With AFQMC on cohesion (with the RPA's size correction), we obtain for Al2SiO2N2 (space group P21/m, no. 11) an atomisation energy per atom calculated with AFQMC of 6.14 eV atom⁻¹ and a correlation fraction of the cohesive energy (E_coh^corr/E_coh) of 32 %.
With HSE, we obtain for KBaBi (space group P-62m) a calculated bandgap energy of 0.52 eV.